Calculated properties

gaseous ZnEt2, name: diethylzinc (DEZ) | binary-encounter-Bethe (BEB) theory on Hartree-Fock orbitals with an ωB97M-V threshold (remark: not checked against measurements) | total ionization cross section at an incident electron energy of 10 eV: 0.241 Å² | total ionization cross section at an incident electron energy of 12 eV: 0.722 Å² | total ionization cross section at an incident electron energy of 15 eV: 2.06 Å² | total ionization cross section at an incident electron energy of 20 eV: 5.24 Å² | total ionization cross section at an incident electron energy of 30 eV: 9.77 Å² | total ionization cross section at an incident electron energy of 50 eV: 13.5 Å²
gaseous W(CO)4, name: tetracarbonyltungsten | binary-encounter-Bethe (BEB) theory on Hartree-Fock orbitals with an ωB97M-V threshold (remark: not checked against measurements; Hartree-Fock's electronic state may differ from DFT's) | total ionization cross section at an incident electron energy of 10 eV: 0.967 Å² | total ionization cross section at an incident electron energy of 12 eV: 2.02 Å² | total ionization cross section at an incident electron energy of 15 eV: 3.31 Å² | total ionization cross section at an incident electron energy of 20 eV: 5.76 Å² | total ionization cross section at an incident electron energy of 30 eV: 10.5 Å² | total ionization cross section at an incident electron energy of 50 eV: 14.8 Å²
gaseous MgMe(NH2), name: amido(methyl)magnesium | binary-encounter-Bethe (BEB) theory on Hartree-Fock orbitals with an ωB97M-V threshold (remark: not checked against measurements) | total ionization cross section at an incident electron energy of 10 eV: 0.237 Å² | total ionization cross section at an incident electron energy of 12 eV: 0.904 Å² | total ionization cross section at an incident electron energy of 15 eV: 2.03 Å² | total ionization cross section at an incident electron energy of 20 eV: 4.17 Å² | total ionization cross section at an incident electron energy of 30 eV: 6.80 Å² | total ionization cross section at an incident electron energy of 50 eV: 8.71 Å²
gaseous B(CO), name: carbonylboron | binary-encounter-Bethe (BEB) theory on Hartree-Fock orbitals with an ωB97M-V threshold (remark: not checked against measurements) | total ionization cross section at an incident electron energy of 10 eV: 0.0250 Å² | total ionization cross section at an incident electron energy of 12 eV: 0.316 Å² | total ionization cross section at an incident electron energy of 15 eV: 0.767 Å² | total ionization cross section at an incident electron energy of 20 eV: 1.59 Å² | total ionization cross section at an incident electron energy of 30 eV: 2.99 Å² | total ionization cross section at an incident electron energy of 50 eV: 4.22 Å²
gaseous FeI(CO)4, name: tetracarbonyliodoiron | binary-encounter-Bethe (BEB) theory on Hartree-Fock orbitals with an ωB97M-V threshold (remark: not checked against measurements; Hartree-Fock's electronic state may differ from DFT's) | total ionization cross section at an incident electron energy of 10 eV: 0.323 Å² | total ionization cross section at an incident electron energy of 12 eV: 1.46 Å² | total ionization cross section at an incident electron energy of 15 eV: 3.12 Å² | total ionization cross section at an incident electron energy of 20 eV: 5.66 Å² | total ionization cross section at an incident electron energy of 30 eV: 10.7 Å² | total ionization cross section at an incident electron energy of 50 eV: 15.4 Å²
gaseous Hacac, name: acetylacetone (enol) | binary-encounter-Bethe (BEB) theory on Hartree-Fock orbitals with an ωB97M-V threshold (remark: not checked against measurements) | total ionization cross section at an incident electron energy of 10 eV: 0.145 Å² | total ionization cross section at an incident electron energy of 12 eV: 0.491 Å² | total ionization cross section at an incident electron energy of 15 eV: 1.18 Å² | total ionization cross section at an incident electron energy of 20 eV: 3.64 Å² | total ionization cross section at an incident electron energy of 30 eV: 8.05 Å² | total ionization cross section at an incident electron energy of 50 eV: 12.3 Å²
gaseous Ru(OMe)2, name: dimethoxoruthenium | binary-encounter-Bethe (BEB) theory on Hartree-Fock orbitals with an ωB97M-V threshold (remark: not checked against measurements; Hartree-Fock's electronic state may differ from DFT's) | total ionization cross section at an incident electron energy of 10 eV: 0.113 Å² | total ionization cross section at an incident electron energy of 12 eV: 0.495 Å² | total ionization cross section at an incident electron energy of 15 eV: 1.63 Å² | total ionization cross section at an incident electron energy of 20 eV: 4.28 Å² | total ionization cross section at an incident electron energy of 30 eV: 8.49 Å² | total ionization cross section at an incident electron energy of 50 eV: 12.3 Å²
gaseous C2H3, name: vinyl radical | binary-encounter-Bethe (BEB) theory on Hartree-Fock orbitals with an ωB97M-V threshold (remark: not checked against measurements) | total ionization cross section at an incident electron energy of 10 eV: 0.0894 Å² | total ionization cross section at an incident electron energy of 12 eV: 0.458 Å² | total ionization cross section at an incident electron energy of 15 eV: 1.05 Å² | total ionization cross section at an incident electron energy of 20 eV: 2.06 Å² | total ionization cross section at an incident electron energy of 30 eV: 3.64 Å² | total ionization cross section at an incident electron energy of 50 eV: 4.91 Å²
gaseous GaS, name: gallium monosulfide | binary-encounter-Bethe (BEB) theory on Hartree-Fock orbitals with an ωB97M-V threshold (remark: not checked against measurements) | total ionization cross section at an incident electron energy of 10 eV: 0.199 Å² | total ionization cross section at an incident electron energy of 12 eV: 1.15 Å² | total ionization cross section at an incident electron energy of 15 eV: 2.62 Å² | total ionization cross section at an incident electron energy of 20 eV: 4.48 Å² | total ionization cross section at an incident electron energy of 30 eV: 6.40 Å² | total ionization cross section at an incident electron energy of 50 eV: 7.50 Å²
gaseous MoF2, name: molybdenum difluoride | binary-encounter-Bethe (BEB) theory on Hartree-Fock orbitals with an ωB97M-V threshold (remark: not checked against measurements; Hartree-Fock's electronic state may differ from DFT's) | total ionization cross section at an incident electron energy of 10 eV: 0.0980 Å² | total ionization cross section at an incident electron energy of 12 eV: 0.290 Å² | total ionization cross section at an incident electron energy of 15 eV: 0.754 Å² | total ionization cross section at an incident electron energy of 20 eV: 1.81 Å² | total ionization cross section at an incident electron energy of 30 eV: 3.71 Å² | total ionization cross section at an incident electron energy of 50 eV: 5.45 Å²
gaseous TeHF, name: fluorohydridotellurium | binary-encounter-Bethe (BEB) theory on Hartree-Fock orbitals with an ωB97M-V threshold (remark: not checked against measurements) | total ionization cross section at an incident electron energy of 10 eV: 0.188 Å² | total ionization cross section at an incident electron energy of 12 eV: 0.662 Å² | total ionization cross section at an incident electron energy of 15 eV: 1.45 Å² | total ionization cross section at an incident electron energy of 20 eV: 2.70 Å² | total ionization cross section at an incident electron energy of 30 eV: 4.44 Å² | total ionization cross section at an incident electron energy of 50 eV: 5.71 Å²
gaseous Si(OEt)2, name: diethoxosilicon | binary-encounter-Bethe (BEB) theory on Hartree-Fock orbitals with an ωB97M-V threshold (remark: not checked against measurements) | total ionization cross section at an incident electron energy of 10 eV: 0.190 Å² | total ionization cross section at an incident electron energy of 12 eV: 0.608 Å² | total ionization cross section at an incident electron energy of 15 eV: 1.81 Å² | total ionization cross section at an incident electron energy of 20 eV: 5.07 Å² | total ionization cross section at an incident electron energy of 30 eV: 10.3 Å² | total ionization cross section at an incident electron energy of 50 eV: 15.0 Å²
gaseous GeH3(OSiMe3), name: (trimethylsiloxy)germane | binary-encounter-Bethe (BEB) theory on Hartree-Fock orbitals with an ωB97M-V threshold (remark: not checked against measurements) | total ionization cross section at an incident electron energy of 10 eV: 0.0104 Å² | total ionization cross section at an incident electron energy of 12 eV: 0.323 Å² | total ionization cross section at an incident electron energy of 15 eV: 1.60 Å² | total ionization cross section at an incident electron energy of 20 eV: 5.63 Å² | total ionization cross section at an incident electron energy of 30 eV: 11.5 Å² | total ionization cross section at an incident electron energy of 50 eV: 16.2 Å²
gaseous BCl3(py), name: trichloro(pyridine)boron | binary-encounter-Bethe (BEB) theory on Hartree-Fock orbitals with an ωB97M-V threshold (remark: not checked against measurements) | total ionization cross section at an incident electron energy of 10 eV: 6.83e-05 Å² | total ionization cross section at an incident electron energy of 12 eV: 0.577 Å² | total ionization cross section at an incident electron energy of 15 eV: 3.09 Å² | total ionization cross section at an incident electron energy of 20 eV: 7.84 Å² | total ionization cross section at an incident electron energy of 30 eV: 14.9 Å² | total ionization cross section at an incident electron energy of 50 eV: 21.0 Å²
gaseous GaCl2(NEt2), name: dichloro(diethylamido)gallium | binary-encounter-Bethe (BEB) theory on Hartree-Fock orbitals with an ωB97M-V threshold (remark: not checked against measurements) | total ionization cross section at an incident electron energy of 10 eV: 0.218 Å² | total ionization cross section at an incident electron energy of 12 eV: 0.527 Å² | total ionization cross section at an incident electron energy of 15 eV: 2.20 Å² | total ionization cross section at an incident electron energy of 20 eV: 6.87 Å² | total ionization cross section at an incident electron energy of 30 eV: 13.7 Å² | total ionization cross section at an incident electron energy of 50 eV: 19.6 Å²
gaseous SiF3(NHtBu), name: (tert-butylamino)trifluorosilane | binary-encounter-Bethe (BEB) theory on Hartree-Fock orbitals with an ωB97M-V threshold (remark: not checked against measurements) | total ionization cross section at an incident electron energy of 10 eV: 0.0181 Å² | total ionization cross section at an incident electron energy of 12 eV: 0.248 Å² | total ionization cross section at an incident electron energy of 15 eV: 0.867 Å² | total ionization cross section at an incident electron energy of 20 eV: 3.50 Å² | total ionization cross section at an incident electron energy of 30 eV: 8.95 Å² | total ionization cross section at an incident electron energy of 50 eV: 14.3 Å²
gaseous Te(SMe)2, name: bis(methanethiolato)tellurium | binary-encounter-Bethe (BEB) theory on Hartree-Fock orbitals with an ωB97M-V threshold (remark: not checked against measurements) | total ionization cross section at an incident electron energy of 10 eV: 0.682 Å² | total ionization cross section at an incident electron energy of 12 eV: 2.11 Å² | total ionization cross section at an incident electron energy of 15 eV: 4.70 Å² | total ionization cross section at an incident electron energy of 20 eV: 8.91 Å² | total ionization cross section at an incident electron energy of 30 eV: 14.3 Å² | total ionization cross section at an incident electron energy of 50 eV: 18.0 Å²
gaseous 1,4-C6H4F2, name: 1,4-difluorobenzene | binary-encounter-Bethe (BEB) theory on Hartree-Fock orbitals with an ωB97M-V threshold (remark: not checked against measurements) | total ionization cross section at an incident electron energy of 10 eV: 0.105 Å² | total ionization cross section at an incident electron energy of 12 eV: 0.674 Å² | total ionization cross section at an incident electron energy of 15 eV: 1.54 Å² | total ionization cross section at an incident electron energy of 20 eV: 3.47 Å² | total ionization cross section at an incident electron energy of 30 eV: 7.34 Å² | total ionization cross section at an incident electron energy of 50 eV: 11.2 Å²
gaseous RhH(PF3)2, name: hydridobis(trifluorophosphine)rhodium | binary-encounter-Bethe (BEB) theory on Hartree-Fock orbitals with an ωB97M-V threshold (remark: not checked against measurements; Hartree-Fock's electronic state may differ from DFT's) | total ionization cross section at an incident electron energy of 10 eV: 0.132 Å² | total ionization cross section at an incident electron energy of 12 eV: 0.539 Å² | total ionization cross section at an incident electron energy of 15 eV: 1.54 Å² | total ionization cross section at an incident electron energy of 20 eV: 3.48 Å² | total ionization cross section at an incident electron energy of 30 eV: 8.03 Å² | total ionization cross section at an incident electron energy of 50 eV: 12.9 Å²
gaseous [CuCl]2, name: copper monochloride dimer | binary-encounter-Bethe (BEB) theory on Hartree-Fock orbitals with an ωB97M-V threshold (remark: not checked against measurements; Hartree-Fock's electronic state may differ from DFT's) | total ionization cross section at an incident electron energy of 10 eV: 0.0485 Å² | total ionization cross section at an incident electron energy of 12 eV: 0.278 Å² | total ionization cross section at an incident electron energy of 15 eV: 1.35 Å² | total ionization cross section at an incident electron energy of 20 eV: 3.53 Å² | total ionization cross section at an incident electron energy of 30 eV: 6.57 Å² | total ionization cross section at an incident electron energy of 50 eV: 9.69 Å²
gaseous HfCpCl3, name: trichloro(cyclopentadienyl)hafnium | binary-encounter-Bethe (BEB) theory on Hartree-Fock orbitals with an ωB97M-V threshold (remark: not checked against measurements; Hartree-Fock's electronic state may differ from DFT's) | total ionization cross section at an incident electron energy of 10 eV: 0.0511 Å² | total ionization cross section at an incident electron energy of 12 eV: 0.644 Å² | total ionization cross section at an incident electron energy of 15 eV: 2.94 Å² | total ionization cross section at an incident electron energy of 20 eV: 8.12 Å² | total ionization cross section at an incident electron energy of 30 eV: 15.3 Å² | total ionization cross section at an incident electron energy of 50 eV: 21.3 Å²
gaseous Hf(NHMe)(OMe)3, name: trimethoxo(methylamido)hafnium | binary-encounter-Bethe (BEB) theory on Hartree-Fock orbitals with an ωB97M-V threshold (remark: not checked against measurements; Hartree-Fock's electronic state may differ from DFT's) | total ionization cross section at an incident electron energy of 10 eV: 0.325 Å² | total ionization cross section at an incident electron energy of 12 eV: 0.771 Å² | total ionization cross section at an incident electron energy of 15 eV: 2.56 Å² | total ionization cross section at an incident electron energy of 20 eV: 6.79 Å² | total ionization cross section at an incident electron energy of 30 eV: 13.7 Å² | total ionization cross section at an incident electron energy of 50 eV: 19.9 Å²
gaseous AlMe2Br, name: bromodimethylaluminium | binary-encounter-Bethe (BEB) theory on Hartree-Fock orbitals with an ωB97M-V threshold (remark: not checked against measurements) | total ionization cross section at an incident electron energy of 10 eV: 0.00301 Å² | total ionization cross section at an incident electron energy of 12 eV: 0.465 Å² | total ionization cross section at an incident electron energy of 15 eV: 2.02 Å² | total ionization cross section at an incident electron energy of 20 eV: 5.40 Å² | total ionization cross section at an incident electron energy of 30 eV: 9.54 Å² | total ionization cross section at an incident electron energy of 50 eV: 12.5 Å²
gaseous ZnH(hmds), name: (bis(trimethylsilyl)amido)hydridozinc | binary-encounter-Bethe (BEB) theory on Hartree-Fock orbitals with an ωB97M-V threshold (remark: not checked against measurements) | total ionization cross section at an incident electron energy of 10 eV: 0.248 Å² | total ionization cross section at an incident electron energy of 12 eV: 0.796 Å² | total ionization cross section at an incident electron energy of 15 eV: 3.11 Å² | total ionization cross section at an incident electron energy of 20 eV: 9.70 Å² | total ionization cross section at an incident electron energy of 30 eV: 19.0 Å² | total ionization cross section at an incident electron energy of 50 eV: 26.6 Å²